Within r2SCAN meta-GGA, dichromium phosphide [P-62m, no. 189] is found to have an average Bader volume of Cr of 10.9 Å^3 and an average Bader volume of P of 17.7 Å^3.

La3CoBi [I4/mcm, no. 140] was studied in r²SCAN+rVV10, where its average Bader volume of La equals 26.2 Å^3, its average Bader volume of Co equals 19.9 Å^3 and its average Bader volume of Bi equals 50.3 Å^3.

Within r2SCAN meta-GGA, BaCu2F8 [I-4, no. 82] is found to have an average Bader volume of Ba of 22.9 Å^3, an average Bader volume of Cu of 10.0 Å^3 and an average Bader volume of F of 14.3 Å^3.

Within r²SCAN+rVV10, BaMgBi3 [Pbcm, no. 57] is found to have an average Bader volume of Ba of 29.0 Å^3, an average Bader volume of Mg of 8.1 Å^3 and an average Bader volume of Bi of 43.2 Å^3.

Within r2SCAN meta-GGA, LiAc2Pt4Si3 [P-4m2, no. 115] is found to have an average Bader volume of Li of 3.2 Å^3, an average Bader volume of Ac of 22.9 Å^3, an average Bader volume of Pt of 25.0 Å^3 and an average Bader volume of Si of 14.1 Å^3.

Cs2(O2)(OH) [Fmmm, no. 69] was studied in r2SCAN meta-GGA, where its average Bader volume of Cs equals 33.8 Å^3, its average Bader volume of O equals 17.1 Å^3 and its average Bader volume of H equals 4.3 Å^3.

Within r²SCAN+rVV10, V2Te3Se [C2/m, no. 12] is found to have an average Bader volume of V of 11.0 Å^3, an average Bader volume of Te of 32.3 Å^3 and an average Bader volume of Se of 27.8 Å^3.

Within r2SCAN meta-GGA, Pd6Si2B [P-62m] is found to have an average Bader volume of Pd of 14.9 Å^3, an average Bader volume of Si of 11.0 Å^3 and an average Bader volume of B of 7.4 Å^3.

BaMg2Zn6 [Immm, no. 71] was studied in r2SCAN meta-GGA, where its average Bader volume of Ba equals 29.7 Å^3, its average Bader volume of Mg equals 7.3 Å^3 and its average Bader volume of Zn equals 24.7 Å^3.

Within r2SCAN meta-GGA, IrPt3B2 [C2/m, no. 12] is found to have an average Bader volume of Ir of 15.9 Å^3, an average Bader volume of Pt of 16.7 Å^3 and an average Bader volume of B of 5.8 Å^3.

Pd6Au3Zn [P21/m, no. 11] was studied in r2SCAN meta-GGA, where its average Bader volume of Pd equals 15.4 Å^3, its average Bader volume of Au equals 17.3 Å^3 and its average Bader volume of Zn equals 11.0 Å^3.

Mg2InN [P63/mmc] was studied in r2SCAN meta-GGA, where its average Bader volume of Mg equals 5.9 Å^3, its average Bader volume of In equals 34.9 Å^3 and its average Bader volume of N equals 21.1 Å^3.

Within r2SCAN meta-GGA, Ti3Zn4 [P63/m, no. 176] is found to have an average Bader volume of Ti of 12.9 Å^3 and an average Bader volume of Zn of 17.3 Å^3.

NiZn8 [I4/mmm, no. 139] was studied in r2SCAN meta-GGA, where its average Bader volume of Ni equals 13.2 Å^3 and its average Bader volume of Zn equals 13.3 Å^3.

Mg2ZrPd [Cmcm, no. 63] was studied in r2SCAN meta-GGA, where its average Bader volume of Mg equals 7.6 Å^3, its average Bader volume of Zr equals 22.6 Å^3 and its average Bader volume of Pd equals 38.1 Å^3.

Within r2SCAN meta-GGA, Y8C3Se4S [R-3m, no. 166] is found to have an average Bader volume of Y of 14.9 Å^3, an average Bader volume of C of 22.1 Å^3, an average Bader volume of Se of 30.3 Å^3 and an average Bader volume of S of 25.7 Å^3.

Within r²SCAN+rVV10, SrLa2MgN [P4/mmm, no. 123] is found to have an average Bader volume of Sr of 21.9 Å^3, an average Bader volume of La of 30.4 Å^3, an average Bader volume of Mg of 42.0 Å^3 and an average Bader volume of N of 17.5 Å^3.

Within r2SCAN meta-GGA, ZrTiRh2 [Cmcm] is found to have an average Bader volume of Zr of 13.9 Å^3, an average Bader volume of Ti of 9.3 Å^3 and an average Bader volume of Rh of 21.3 Å^3.

Within r2SCAN meta-GGA, PbTiO4 [I41md] is found to have an average Bader volume of Pb of 13.5 Å^3, an average Bader volume of Ti of 7.1 Å^3 and an average Bader volume of O of 13.1 Å^3.

Sr2Mg15Zn2 [R-3m, no. 166] was studied in r2SCAN meta-GGA, where its average Bader volume of Sr equals 23.4 Å^3, its average Bader volume of Mg equals 15.5 Å^3 and its average Bader volume of Zn equals 33.1 Å^3.

Within r2SCAN meta-GGA, LaPdP [P-6m2, no. 187] is found to have an average Bader volume of La of 20.9 Å^3, an average Bader volume of Pd of 20.8 Å^3 and an average Bader volume of P of 21.8 Å^3.

Fe5Ge3 [Cmcm] was studied in r2SCAN meta-GGA, where its average Bader volume of Fe equals 11.5 Å^3 and its average Bader volume of Ge equals 15.0 Å^3.

Y3Ru2Pt [P4/mmm, no. 123] was studied in r2SCAN meta-GGA, where its average Bader volume of Y equals 14.3 Å^3, its average Bader volume of Ru equals 25.2 Å^3 and its average Bader volume of Pt equals 26.6 Å^3.

Within r2SCAN meta-GGA, titanium(III) nitride [R3m, no. 160] is found to have an average Bader volume of Ti of 8.1 Å^3 and an average Bader volume of N of 11.1 Å^3.